We ran binary-encounter-Bethe (BEB) theory on Hartree-Fock orbitals with an ωB97M-V threshold on gaseous VO2Br (name: bromodioxovanadium) (remark: not checked against measurements; Hartree-Fock's electronic state may differ from DFT's) and found that its maximum total ionisation cross section by electron impact is 9.00 Å² and its E(σ_max) for electron-impact ionization is 82 eV.

We ran RPBE on rescaled r2SCAN geometries on a freestanding (100) thin film (t = 0.88 nm) of CoSi (cobalt monosilicide) (No. 198) (16 atomic planes, Co/Si-terminated top and bottom, each cut 0.87 Å above the next Co/Si plane, 300 K, J ∥ lower-σ in-plane <100> axis) (remark: not checked against measurements; functionals differ widely on its moments) and found that its ballistic conductance per unit width G/W is 4.03 G₀/nm, its ballistic conductance per unit area is 0.351 ×10¹⁵ S/m², its ballistic conductance per area normalized to the bulk value is 4.66, its conductivity relative to bulk at the same constant relaxation time is 3.93 and its percentage of ballistic conductance from the spin channel that dominates transport is 56 %.

We ran binary-encounter-Bethe (BEB) theory on Hartree-Fock orbitals with an ωB97M-V threshold on gaseous LaCl3(OH2) (name: aquatrichlorolanthanum) (remark: not checked against measurements; Hartree-Fock's electronic state may differ from DFT's) and found that its total ionization cross section at an incident electron energy of 12 eV is 0.284 Å², its total ionization cross section at an incident electron energy of 15 eV is 2.84 Å², its total ionization cross section at an incident electron energy of 20 eV is 6.80 Å², its total ionization cross section at an incident electron energy of 30 eV is 11.7 Å², its total ionization cross section at an incident electron energy of 50 eV is 15.8 Å² and its total ionization cross section at an incident electron energy of 70 eV is 16.6 Å².

When an extra Ag atom in amorphous Ti42C17N41 (relaxed from the largest voids, mean over sites) is calculated with PBEsol on r2SCAN geometries (remark: the same calculation in r2SCAN missed its lab check; a learned potential made the glass; the glass settled further at some sites; single hops understate the barrier to diffusion), the Em of the easiest single hop is 0.97 eV and the E_sol(TS) of the lowest-barrier hop, ref. bulk Ag is 2.22 eV.